Zn3CdTe2Se2 (space group Fmm2) / GGA-PBE / mean distance from Zn to its 4 nearest neighbours: 2.591 Å
Cd₂MgZnSe₄ (space group Pm) / GGA-PBEsol / mean distance from Zn to its 4 nearest neighbours: 2.469 Å / mean distance from Mg to its 4 nearest neighbours: 2.554 Å
Zn₃Hg₃S₄Se₂ (space group P1) / GGA-PBEsol / mean distance from Zn to its 4 nearest neighbours: 2.378 Å
CdMg₂Zn₂Te₅ (space group Pm) / GGA-PBEsol / mean distance from Zn to its 4 nearest neighbours: 2.657 Å / mean distance from Mg to its 4 nearest neighbours: 2.780 Å
Mg₂ZnCd₂O₅ (space group Cm) / GGA-PBEsol / mean distance from Zn to its 4 nearest neighbours: 1.987 Å / mean distance from Cd to its 4 nearest neighbours: 2.193 Å
Mg₂ZnCdSn₄O₁₂ (space group Pm) / GGA-PBE / mean distance from Zn to its 4 nearest neighbours: 2.056 Å / mean distance from Cd to its 4 nearest neighbours: 2.259 Å